Computed values

Ta3B2 (P4/mbm), Cu substituting for Ta (12-fold site), 8.33% Cu; DFT (r2SCAN); mean density of states in a window of roughly ±0.4 eV centred on E$_F$: 0.297 states/eV per atom
Al$_3$CuCo (#160); DFT (r2SCAN) (remark: doubtful); lowest zone-center optical phonon frequency (negative if imaginary): 95.92 cm^-1
MgZrIrAl (F-43m), (110) surface, 4.5 Å film; hybrid DFT (HSE06); EA: 3.70 eV
InCu$_6$Y$_6$Ge$_2$ (#12); AM05 (remark: doubtful: it includes the strain energy of another functional's geometry); enthalpy of formation: -0.42 eV per atom
Cd$_2$RbKF$_6$ (#225); DFT (PBEsol); θ$_D$ from the mean sound velocity: 295.6 K
Zr3Ni2Si4 (C2/m); r2SCAN+rVV10; enthalpy of formation: -0.90 eV per atom
Mg$_2$Ca$_6$N (#225), neutral Ca$_\text{i}$ defect, 36-atom supercell, referenced to the pure elements; DFT (PBEsol) (remark: doubtful); formation energy E$_f$: 2.45 eV
VO$_2$ (#63), (1 1 0)-oriented surface, t$_{film}$ = 14.0 Å; DFT (r2SCAN); EA: 4.31 eV
Ga$_2$PdRhLa (#129), (1 0 0)-oriented surface, t$_{film}$ = 6.5 Å; vdW-DF3-opt2; work function Φ: 4.01 eV
As$_2$O$_3$ (#4), two-dimensional (2D) nanosheet, 2-layer; HSE06+D3; IP: 6.69 eV
BiSb$_3$Ge$_2$O$_{10}$ (#1); GW (G₀W₀@r2SCAN); computed band-gap energy: 4.12 eV
RhClI2 (C2/m), sheet, 1 layer; MS0 (remark: doubtful: it includes the strain energy of another functional's geometry); enthalpy of formation: -0.59 eV per atom